r2SCAN+rVV10 predicts that monoclinic BaSnBrCl3 (P21/m) has a calculated energy gap of 3.44 eV. r2SCAN predicts that monoclinic Hg2SO4 (P2/c) has a volumetric mass density of 6.98 g/cm3, an energy relative to competing phases of -78 meV per atom and a cohesive energy of 3.23 eV/atom.